Ti2Ge3 (C2/m) by PET-OMat-S (machine-learned potential) -> shear modulus (Hill average) 64.35 GPa, Young's modulus (Hill average) 159.0 GPa, Poisson's ratio (Hill average) 0.235, longitudinal speed of sound in a polycrystal 5.418 km/s, transverse speed of sound in a polycrystal 3.187 km/s, elastic Debye temperature 413.6 K